Rb6Cl2I3Br (C2) by MACE-MPA-0 (machine-learned potential) → bulk modulus 12 GPa